{"formula": "GeSe2", "sg": "I-42d, no. 122", "case": "on the lattice of GeS2", "lab value": "unstrained GeSe2 (P21/c): band gap = 2.5 eV (crystalline)", "xc": "HSE06", "calculated lowest direct band-gap energy E_dir [eV]": 2.575}
{"formula": "Cu2CdGeSe3Te", "sg": "Cm, no. 8", "xc": "TPSSh", "calculated lowest direct band-gap energy E_dir [eV]": 0.494}
{"formula": "inverse perovskite Sr3GeO", "sg": "Pnma, no. 62", "case": "+1.5% biaxial strain in the (001) plane, other dimensions held", "xc": "mBJ", "calculated lowest direct band-gap energy E_dir [eV]": 0.808}
{"formula": "Pt5S8Se2", "sg": "P-3m1, no. 164", "case": "+1% uniaxial strain along [1-100]", "xc": "HSE06+D3", "calculated lowest direct band-gap energy E_dir [eV]": 1.500, "E_strain [meV per atom]": 0.952, "uniaxial stress σ (positive in tension) [GPa]": 1.682}